Computed values

## Na₂NiIrO₆ (R3)
r2SCAN+U results
maximum atomic magnetic moment μ_max: 1.05 μB
μ_0M_s: 0.00 T
lowest energy among non-FM spin configurations, referenced to FM: -10 meV per magnetic atom

## inverse spinel NiGa₂O₄ (Imma)
r2SCAN results
maximum atomic magnetic moment μ_max: 1.64 μB
μ_0M_s: 0.00 T
lowest energy among non-FM spin configurations, referenced to FM: -11 meV per magnetic atom

## Y7BiCu16O32 (P2)
HSE06 results
maximum atomic magnetic moment μ_max: 0.71 μB
μ_0M_s: 0.00 T
lowest energy among non-FM spin configurations, referenced to FM: -2 meV per magnetic atom

## Co₅Ga (P4/mmm)
r2SCAN results
maximum atomic magnetic moment μ_max: 1.99 μB
μ_0M_s: 1.45 T
abs((N_↑ − N_↓)/(N_↑ + N_↓)) at E_F: 45 %
lowest energy among non-FM spin configurations, referenced to FM: 34 meV per magnetic atom